Computed values

Ni<sub>2</sub>GaAl<sub>3</sub> [P-4m2, no. 115]; r²SCAN; real dielectric function ε<sub>1</sub>(633 nm): -7.8; ε<sub>2</sub> at 633 nm: 6.5
LaCu<sub>5</sub>In<sub>7</sub> [Imm2, no. 44]; r²SCAN; real dielectric function ε<sub>1</sub>(633 nm): -18; ε<sub>2</sub> at 633 nm: 30